DFT results

LAK on r2SCAN geometries gives a Zn atom (neighbours O at 1.98, 1.99, 1.99 and 2.05 Å; nearest metal Zn at 3.00 Å; 2.2 Å from the defect) at an O vacancy (charge +2; the missing O was bonded to 1 In, 1 Ga and 2 Zn; nearest metals Ga at 2.0 Å, Zn at 2.1 Å, Zn at 2.2 Å, In at 2.4 Å and Ga at 3.5 Å) in amorphous InGaZnO4 (a-InGaZnO4) (remark: such values missed their lab check; a learned potential made the glass) a ⁶⁷Zn quadrupole coupling constant (C_Q) of 22.7 MHz and a quadrupole asymmetry parameter η of 0.66. r²SCAN gives a Zn atom (bonded to 3 O; to 4 O without the defect; 3.19 Å from the defect) at an O vacancy (charge +2; the missing O was bonded to 1 In, 1 Ga and 1 Zn; nearest metals Zn at 2.4 Å, Ga at 2.7 Å, In at 2.8 Å, Zn at 3.2 Å and Zn at 3.3 Å) in amorphous In-Ga-Zn oxide (In:Ga:Zn = 5:1:6) (remark: such values missed their lab check; a learned potential made the glass) a ⁶⁷Zn quadrupole coupling constant (C_Q) of 56.6 MHz and a quadrupole asymmetry parameter η of 0.42.